DFT results

| Formula | Space group | Case | Theory | Remark | Result |
|---|---|---|---|---|---|
| Pd3Pt2GaI2 | I-4m2 | - | Meep, on r2SCAN | - | WGP extinction ratio at 193 nm 28.7 dB; transmission of the wire grid at 193 nm 28 % |
| rhombohedral KPt<sub>2</sub>Se<sub>3</sub> | #166 | - | Meep, on r2SCAN with the gap of HSE06 | - | WGP extinction ratio at 193 nm 31.0 dB; transmission of the wire grid at 193 nm 27 % |
| Ca2La3Nb3O14 | P1 | - | Meep, on r2SCAN with the gap of HSE06 | - | WGP extinction ratio at 193 nm 41.9 dB; transmission of the wire grid at 193 nm 26 % |
| tetragonal Na<sub>2</sub>AgPS<sub>4</sub> | #82 | - | Meep, on r2SCAN with the gap of HSE06 | - | WGP extinction ratio at 193 nm 36.4 dB; transmission of the wire grid at 193 nm 26 % |
| monoclinic CaDyTiNbO<sub>4</sub>N<sub>2</sub> | #7 | gap: HSE06, wavelength: 193, period: 100, width: 30, height: 150 | Meep, on r2SCAN with the gap of HSE06 | - | WGP extinction ratio at 193 nm 44.2 dB; transmission of the wire grid at 193 nm 28 % |
| CoMn5O4 | P4mm | - | Meep, on r2SCAN | - | WGP extinction ratio at 193 nm 23.0 dB; transmission of the wire grid at 193 nm 30 % |
| monoclinic La<sub>2</sub>HPO<sub>2</sub> | #8 | - | Meep, on r2SCAN+D4 with the gap of HSE06 | - | WGP extinction ratio at 193 nm 39.2 dB; transmission of the wire grid at 193 nm 20 % |
| wolframite nickel tungsten oxide | - | - | Meep, on r2SCAN+U with the gap of HSE06 | - | WGP extinction ratio at 193 nm 33.1 dB; transmission of the wire grid at 193 nm 27 % |
| rhombohedral Ta<sub>2</sub>CAs<sub>2</sub> | #166 | - | Meep, on r2SCAN | - | WGP extinction ratio at 193 nm 21.3 dB; transmission of the wire grid at 193 nm 32 % |
| triclinic Ba<sub>5</sub>CaGa<sub>2</sub>N<sub>6</sub> | #1 | - | Meep, on r2SCAN with the gap of HSE06 | - | WGP extinction ratio at 193 nm 31.9 dB; transmission of the wire grid at 193 nm 29 % |
| InSb3O6 | P21/c | gap: G0W0, wavelength: 193, period: 100, width: 30, height: 150 | Meep, on r2SCAN+rVV10 with the gap of G0W0@r2SCAN | - | WGP extinction ratio at 193 nm 32.1 dB; transmission of the wire grid at 193 nm 26 % |
| monoclinic Pd<sub>19</sub>Pt<sub>2</sub>Au<sub>6</sub>O<sub>30</sub> | #12 | - | Meep, on r2SCAN | - | WGP extinction ratio at 193 nm 28.6 dB; transmission of the wire grid at 193 nm 27 % |
| monoclinic SbOF (antimony(III) oxide fluoride) | #14 | gap: HSE06, wavelength: 193, period: 100, width: 30, height: 150 | Meep, on r2SCAN with the gap of HSE06 | - | WGP extinction ratio at 193 nm 28.1 dB; transmission of the wire grid at 193 nm 31 % |
| NaBi2SbO6 | Pa-3 | gap: HSE06, wavelength: 193, period: 100, width: 30, height: 150 | Meep, on r2SCAN+U with the gap of HSE06 | - | WGP extinction ratio at 193 nm 32.6 dB; transmission of the wire grid at 193 nm 22 % |
| ilmenite NiTiO3 | R-3 | gap: G0W0, wavelength: 193, period: 100, width: 30, height: 150 | Meep, on r2SCAN+U with the gap of VASP's G0W0@r2SCAN | - | WGP extinction ratio at 193 nm 31.9 dB; transmission of the wire grid at 193 nm 26 % |
| Ni2FeS3 | Pmmn | gap: HSE06, wavelength: 193, period: 100, width: 30, height: 150 | Meep, on r2SCAN | - | WGP extinction ratio at 193 nm 26.7 dB; transmission of the wire grid at 193 nm 28 % |
| Bi2SiO5 | Cmc21 | gap: G0W0, wavelength: 193, period: 100, width: 30, height: 150 | Meep, on r2SCAN+rVV10 with the gap of G0W0@r2SCAN | - | WGP extinction ratio at 193 nm 20.0 dB; transmission of the wire grid at 193 nm 6 % |
| triclinic Rb<sub>8</sub>Ge<sub>4</sub>Sb<sub>4</sub>O<sub>3</sub>S<sub>13</sub>I<sub>4</sub> | #1 | - | Meep, on r2SCAN+rVV10 with the gap of HSE06 | - | WGP extinction ratio at 193 nm 45.0 dB; transmission of the wire grid at 193 nm 27 % |
| SrGe4O9 | P321 | - | Meep, on r2SCAN with the gap of HSE06 | - | WGP extinction ratio at 193 nm 4.9 dB; transmission of the wire grid at 193 nm 72 % |
| tetragonal CaDyNi<sub>3</sub>P<sub>3</sub>O | #129 | - | Meep, on r2SCAN | - | WGP extinction ratio at 193 nm 37.0 dB; transmission of the wire grid at 193 nm 28 % |
| orthorhombic HfGeS<sub>3</sub> | #62 | gap: HSE06, wavelength: 193, period: 100, width: 30, height: 150 | an index that was given by hand | with an index that was given by hand | WGP extinction ratio at 193 nm 45.0 dB; transmission of the wire grid at 193 nm 28 %; film n at 193 nm 2.15; k (film, λ = 193 nm) 1.16 |
| triclinic In<sub>2</sub>TeO<sub>5</sub> | #2 | - | Meep, on r2SCAN+rVV10 with the gap of HSE06 | - | WGP extinction ratio at 193 nm 36.4 dB; transmission of the wire grid at 193 nm 28 % |
| trigonal Li<sub>2</sub>ZrN<sub>2</sub> (lithium zirconium nitride) | #164 | - | Meep, on r2SCAN with the gap of HSE06 | - | WGP extinction ratio at 193 nm 30.4 dB; transmission of the wire grid at 193 nm 26 % |
| Ca3Pd2O6 | C2/c | - | Meep, on r2SCAN with the gap of HSE06 | - | WGP extinction ratio at 193 nm 39.5 dB; transmission of the wire grid at 193 nm 28 % |